{"formula": "the gas-phase abstraction Cu(P(CH3)3)Cp + Cl → Cu(P(CH2)(CH3)2)Cp + HCl", "xc": "PW6B95-D3(BJ)//ωB97X-D3(BJ)", "remark": "the same calculation in ωB97M-V missed its lab check on activation energies; the saddle lies below the separated products", "enthalpy barrier at 298 K with respect to the free reactants on the doublet potential energy surface [kJ mol⁻¹]": -48.2}
{"formula": "reaction of W(CH3)6 with HBr to form W(CH3)5Br and CH4 in the gas phase", "xc": "PBE0-D3(BJ)//ωB97X-D3(BJ)", "remark": "the same calculation in ωB97M-V missed its lab check on activation energies", "ΔH‡(298 K) relative to separated reactants on the singlet surface [kJ mol⁻¹]": 26.2}
{"formula": "the gas-phase ligand exchange RuH2(O)F2 + SiH4 → RuH3(O)F + SiH3F", "xc": "PW6B95-D3(BJ)//ωB97X-D3(BJ)", "remark": "not checked against measurements; a species has a lower, rearranged form", "ΔH‡(298 K) relative to separated reactants on the singlet surface [kJ mol⁻¹]": 20.4}
{"formula": "gas-phase abstraction Rh(EtCp)(CO)2 + H → Rh(cyclo[C(CHCH3)CHCHCHCH])(CO)2 + H2", "xc": "PBE0-D3(BJ)//ωB97X-D3(BJ)", "remark": "the same calculation in ωB97M-V missed its lab check on activation energies", "enthalpy barrier at 298 K with respect to the free reactants on the doublet potential energy surface [kJ mol⁻¹]": 7.6}
{"formula": "reaction of TiBr3Cl with HCl to form TiBr2Cl2 and HBr in the gas phase", "xc": "PW6B95-D3(BJ)//ωB97X-D3(BJ)", "remark": "the same calculation in ωB97M-V missed its lab check on activation energies", "ΔH‡(298 K) relative to separated reactants on the singlet surface [kJ mol⁻¹]": 51.9}
{"formula": "gas-phase ligand exchange CpIr(COD) + HCOOH → Ir(HCOO)(COD) + CpH", "case": "cod: 1,5-cyclooctadiene", "xc": "r²SCAN-D4//ωB97X-D3(BJ)", "remark": "the same calculation in ωB97M-V missed its lab check on activation energies; the saddle lies below the separated products; part of the path wasn't followed, so the barrier may be higher", "ΔH‡(298 K) relative to separated reactants on the singlet surface [kJ mol⁻¹]": 59.4}
{"formula": "gas-phase protolysis Pt(CH3)(NH2)2Cp + NH3 → Pt(NH2)3Cp + CH4", "xc": "r²SCAN-D4//ωB97X-D3(BJ)", "remark": "the same calculation in ωB97M-V missed its lab check on activation energies", "ΔH‡(298 K) relative to separated reactants on the singlet surface [kJ mol⁻¹]": 148.4}
{"formula": "metathesis reaction HfH3F + SiH4 → HfH4 + SiH3F in the gas phase", "xc": "CCSD(T)//ωB97X-D3(BJ)", "remark": "not checked against measurements; the saddle lies below the separated products; its basis overbinds saddles with such heavy atoms, so the barrier is probably too low", "ΔH‡(298 K) relative to separated reactants on the singlet surface [kJ mol⁻¹]": 104.2}
{"formula": "reaction of MoCl3I with HI to form MoCl2I2 and HCl in the gas phase", "xc": "ωB97M-V//ωB97X-D3(BJ)", "remark": "this method missed its lab check on activation energies; part of the path wasn't followed, so the barrier may be higher", "enthalpy barrier at 298 K with respect to the free reactants on the triplet potential energy surface [kJ mol⁻¹]": 46.5}
{"formula": "gas-phase ligand-exchange pathway from Mo(CH2CHCH2)4 + SiH3N(CH3)2 to Mo(CH2CHCH2)3(N(CH3)2) + SiH3CH2CHCH2", "xc": "PW6B95-D3(BJ)//ωB97X-D3(BJ)", "remark": "not checked against measurements; part of the path wasn't followed, so the barrier may be higher", "ΔH‡(298 K) relative to separated reactants on the singlet surface [kJ mol⁻¹]": 188.1}
{"formula": "gas-phase silylation Ni(tmeda)Cl2 + SiH2Cl2 → Ni(SiHCl2)(tmeda)Cl + HCl", "case": "tmeda: tetramethylethylenediamine", "xc": "PBE0-D3(BJ)//ωB97X-D3(BJ) (ωB97X-V for some structures)", "remark": "not checked against measurements", "enthalpy barrier at 298 K with respect to the free reactants on the triplet potential energy surface [kJ mol⁻¹]": 106.7}
{"formula": "reaction of TaF5 with CH3CH2OH to form Ta(CH3CH2O)F4 and HF in the gas phase", "xc": "PBE0-D3(BJ)//ωB97X-D3(BJ)", "remark": "the same calculation in ωB97M-V missed its lab check on activation energies; the saddle lies below the separated products", "ΔH‡(298 K) relative to separated reactants on the singlet surface [kJ mol⁻¹]": -14.0}
{"formula": "reaction of WOCl4 with CH3SH to form WO(CH3S)Cl3 and HCl in the gas phase", "xc": "ωB97M-V//ωB97X-D3(BJ)", "remark": "this method missed its lab check on activation energies", "ΔH‡(298 K) relative to separated reactants on the singlet surface [kJ mol⁻¹]": 18.5}
{"formula": "the gas-phase ligand exchange IrCl3 + SiH2I2 → IrCl2I + SiH2ClI", "xc": "PW6B95-D3(BJ)//ωB97X-D3(BJ)", "remark": "not checked against measurements; strong spin-orbit coupling is left out", "enthalpy barrier at 298 K with respect to the free reactants on the triplet potential energy surface [kJ mol⁻¹]": -54.2}
{"formula": "the gas-phase protolysis Ta(CH3O)5 + HCl → Ta(CH3O)4Cl + CH3OH", "xc": "ωB97M-V//ωB97X-D3(BJ)", "remark": "this method missed its lab check on activation energies", "ΔH‡(298 K) relative to separated reactants on the singlet surface [kJ mol⁻¹]": -27.7}
{"formula": "gas-phase insertion reaction of SiCl2 with W(CH3)6 giving W(SiCl2CH3)(CH3)5", "xc": "PBE0-D3(BJ)//ωB97X-D3(BJ) (ωB97X-V for some structures)", "remark": "the same calculation in ωB97M-V missed its lab check on activation energies", "ΔH‡(298 K) relative to separated reactants on the singlet surface [kJ mol⁻¹]": -15.4}
{"formula": "reaction of MoCl2F2 with HF to form MoClF3 and HCl in the gas phase", "xc": "r²SCAN-D4//ωB97X-D3(BJ)", "remark": "the same calculation in ωB97M-V missed its lab check on activation energies", "enthalpy barrier at 298 K with respect to the free reactants on the triplet potential energy surface [kJ mol⁻¹]": 30.0}
{"formula": "the gas-phase protolysis Rh(EtCp)(CO)2 + HBr → RhBr(CO)2 + EtCpH", "case": "EtCpH: 1-ethylcyclopentadiene", "xc": "PW6B95-D3(BJ)//ωB97X-D3(BJ)", "remark": "the same calculation in ωB97M-V missed its lab check on activation energies; the saddle lies below the separated products", "ΔH‡(298 K) relative to separated reactants on the singlet surface [kJ mol⁻¹]": 73.4}